Calculated properties

hafnon (HfSiO4), N_O–Al_Si center, charge +3, spin 1/2, about C1 symmetry, nucleus: Hf with 8 O at 2.00 to 2.41 Å, 3.29 Å from the atom with the most spin
functional: DD-PBE0 on HSE06 geometries
site spin magnetisation (Voronoi-cell integration): 0.015 electrons